First-principles data

DFT (PBEsol) run on single hydrogen atom on the (211) face of tungsten finished: distance to the nearest W atom (at the easiest hop's saddle) = 1.86 Å, height above the clean surface's outermost atom (at the easiest hop's saddle) = 0.54 Å, Bader charge (at the easiest hop's saddle) = -0.36 e, magnitude of its Hirshfeld spin moment (at the easiest hop's saddle) = 0.00 μB